Relaxed structures from a DFT study of SiHF2 adsorbed on Si/Ti-terminated Ti5Si3(0001)

They can include metastable forms and reference structures, such as a clean host or a free molecule. Learned potentials proposed many of the starting structures, and made any amorphous part.

A slab (F2HSi37Ti54, net moment 1.6 μB), relaxed in rev-vdW-DF2 with the first 48 atoms held:
94
Lattice="12.894 0 0 -6.447 11.1665 0 0 0 25" pbc="T T F"
Si 6.447 0.807 6
Si 2.525 1.458 6
Si 10.369 1.458 6
Ti 0 1.858 6
Ti 4.838 2.793 6
Ti 8.056 2.793 6
Si 0 4.529 6
Si 3.922 5.18 6
Si 8.972 5.18 6
Ti 6.447 5.58 6
Ti -1.609 6.515 6
Ti 1.609 6.515 6
Si 6.447 8.251 6
Si -2.525 8.902 6
Si 2.525 8.902 6
Ti 0 9.303 6
Ti -4.838 10.237 6
Ti 4.838 10.237 6
Ti 4.298 0 7.276
Ti 8.596 0 7.276
Ti -2.149 3.722 7.276
Ti 2.149 3.722 7.276
Ti -4.298 7.444 7.276
Ti 4.298 7.444 7.276
Ti 1.609 0.929 8.552
Ti 11.285 0.929 8.552
Ti 6.447 1.864 8.552
Si 3.922 2.264 8.552
Si 8.972 2.264 8.552
Si 0 2.915 8.552
Ti 4.838 4.651 8.552
Ti 8.056 4.651 8.552
Ti 0 5.586 8.552
Si -2.525 5.987 8.552
Si 2.525 5.987 8.552
Si 6.447 6.637 8.552
Ti -1.609 8.373 8.552
Ti 1.609 8.373 8.552
Ti 6.447 9.308 8.552
Si -3.922 9.709 8.552
Si 3.922 9.709 8.552
Si 0 10.36 8.552
Ti 4.298 0 9.829
Ti 8.596 0 9.829
Ti -2.149 3.722 9.829
Ti 2.149 3.722 9.829
Ti -4.298 7.444 9.829
Ti 4.298 7.444 9.829
Ti -1.584 6.53 11.047
Ti 1.556 6.546 11.044
Ti -0.001 9.274 11.047
Si 6.448 0.768 11.111
Si 2.551 1.471 11.082
Si 10.342 1.474 11.087
Ti 0 1.822 11.079
Ti 4.863 2.815 11.088
Ti 8.03 2.808 11.078
Si -0.001 4.494 11.13
Si 3.867 5.212 11.126
Si 9.006 5.199 11.11
Ti 6.44 5.548 11.087
Si 6.449 8.222 11.083
Si -2.559 8.922 11.083
Si 2.555 8.921 11.13
Ti -4.867 10.255 11.073
Ti 4.869 10.256 11.079
Ti 4.281 0.015 12.532
Ti 8.62 0.005 12.543
Ti 2.138 3.684 12.536
Ti 10.752 3.7 12.543
Ti 4.326 7.473 12.536
Ti 8.576 7.452 12.532
Ti -1.523 8.325 13.408
Ti 1.63 0.918 13.467
Ti 11.261 0.943 13.475
Ti 6.448 1.873 13.471
Ti 8.05 4.647 13.471
Ti 4.83 4.656 13.487
Si 2.523 5.988 13.531
Ti 6.467 9.297 13.467
Ti -0.01 5.55 13.595
Si -2.53 5.993 13.602
Ti 1.634 8.401 13.594
Si -0.008 10.363 13.601
Si 3.958 2.283 13.695
Si 8.937 2.285 13.685
Si 0.002 2.854 13.679
Si 6.449 6.598 13.695
Si -3.926 9.711 13.66
Si 3.976 9.738 13.679
Si -0.073 7.485 15.413
F 0.138 5.857 15.822
F 1.439 8.121 15.824
H -0.956 7.99 16.514

A slab (F2HSi37Ti54, net moment 3.2 μB), relaxed in rev-vdW-DF2 with the first 48 atoms held:
94
Lattice="12.894 0 0 -6.447 11.1665 0 0 0 25" pbc="T T F"
Si 6.447 0.807 6
Si 2.525 1.458 6
Si 10.369 1.458 6
Ti 0 1.858 6
Ti 4.838 2.793 6
Ti 8.056 2.793 6
Si 0 4.529 6
Si 3.922 5.18 6
Si 8.972 5.18 6
Ti 6.447 5.58 6
Ti -1.609 6.515 6
Ti 1.609 6.515 6
Si 6.447 8.251 6
Si -2.525 8.902 6
Si 2.525 8.902 6
Ti 0 9.303 6
Ti -4.838 10.237 6
Ti 4.838 10.237 6
Ti 4.298 0 7.276
Ti 8.596 0 7.276
Ti -2.149 3.722 7.276
Ti 2.149 3.722 7.276
Ti -4.298 7.444 7.276
Ti 4.298 7.444 7.276
Ti 1.609 0.929 8.552
Ti 11.285 0.929 8.552
Ti 6.447 1.864 8.552
Si 3.922 2.264 8.552
Si 8.972 2.264 8.552
Si 0 2.915 8.552
Ti 4.838 4.651 8.552
Ti 8.056 4.651 8.552
Ti 0 5.586 8.552
Si -2.525 5.987 8.552
Si 2.525 5.987 8.552
Si 6.447 6.637 8.552
Ti -1.609 8.373 8.552
Ti 1.609 8.373 8.552
Ti 6.447 9.308 8.552
Si -3.922 9.709 8.552
Si 3.922 9.709 8.552
Si 0 10.36 8.552
Ti 4.298 0 9.829
Ti 8.596 0 9.829
Ti -2.149 3.722 9.829
Ti 2.149 3.722 9.829
Ti -4.298 7.444 9.829
Ti 4.298 7.444 9.829
Ti -0.001 1.832 11.043
Ti -4.888 10.265 11.037
Si 6.449 0.778 11.084
Si 2.555 1.476 11.103
Si 10.338 1.475 11.089
Ti 4.868 2.81 11.084
Ti 8.029 2.809 11.073
Si 0.001 4.491 11.112
Si 3.896 5.195 11.088
Si 9 5.193 11.086
Ti 6.448 5.542 11.079
Ti -1.584 6.538 11.085
Ti 1.583 6.53 11.079
Si 6.446 8.216 11.131
Si -2.579 8.934 11.127
Si 2.558 8.919 11.111
Ti -0.007 9.27 11.086
Ti 4.864 10.253 11.054
Ti 4.325 0.035 12.535
Ti 8.581 0.004 12.534
Ti 2.176 3.724 12.542
Ti 10.736 3.728 12.537
Ti 4.304 7.422 12.544
Ti 8.582 7.411 12.54
Ti 11.354 0.885 13.423
Ti 1.613 0.941 13.539
Ti 6.462 1.851 13.469
Ti 8.08 4.64 13.468
Ti 4.811 4.659 13.477
Ti -0.001 5.593 13.47
Ti -1.61 8.37 13.482
Ti 1.606 8.37 13.475
Si -3.914 9.712 13.536
Si 0.002 2.918 13.614
Ti 6.435 9.262 13.599
Si 3.921 9.713 13.615
Si 3.967 2.287 13.703
Si 8.964 2.266 13.663
Si -2.493 6.001 13.689
Si 2.489 6.003 13.684
Si 6.446 6.57 13.681
Si 0 10.321 13.691
Si 0.119 0.078 15.348
H 1.581 0.668 15.51
F 6.686 9.62 15.81
F 12.24 0.662 16.636
